Computed values

* Al$_{3}$B$_{3}$As$_{4}$Sb$_{2}$ (P3m1), S-for-As substitution ($\mathrm{S_{As}}$) (site 2 of 4), 1 in 12: DFT (r2SCAN) substitutional energy 0.04 eV